First-principles data

With r2SCAN (VASP), we obtain for substitutional Hf on the Si site at the (4,4) quadruple Shockley stacking fault on the (0001) plane in SiC (silicon carbide) (space group P6_3mc) (4H, Zhdanov notation read toward the Si face, charge state 0, relative to the same defect on the bulk cubic site) (remark: not checked against measurements) a site energy (0.9 Å from the fault's middle towards the anion face, in hexagonal stacking) of 0.225 eV, a site energy (1.6 Å from the fault's middle towards the cation face, in cubic stacking) of 0.010 eV, a site energy (3.5 Å from the fault's middle towards the anion face, in cubic stacking) of 0.198 eV, a site energy (4.1 Å from the fault's middle towards the cation face, in cubic stacking) of 0.213 eV and a site energy (14.2 Å from the fault's middle towards the cation face, in hexagonal stacking) of 0.229 eV.
With LAK ΔSCF on r2SCAN geometries, we obtain for a Hf atom (bonded to 7 O at 2.01 to 2.81 Å; 3.1 Å into the monoclinic HfO2(010) from the electrode's outer plane) in a stack of MIM structure with a monoclinic HfO2(010) dielectric, TiN(001) electrodes and 7.5 × 10¹⁴ cm⁻² of excess O (remark: atoms' shifts narrowly missed their lab check; one small model of the interface; the oxide's binding energies are probably too high) a difference of the Hf 4f binding energy from that of gaseous HfF4 (the solid's counted from the Fermi level, and the gas's from the vacuum level) of -8.62 eV.